{"formula": "Pb2TeSe", "case": "two-dimensional (2D) nanosheet", "xc": "PBE", "remark": "doubtful: the cell and its end members may not have kept one structure", "alloy formation energy referenced to the corresponding PbSe and PbTe sheets [meV/atom]": 18.05}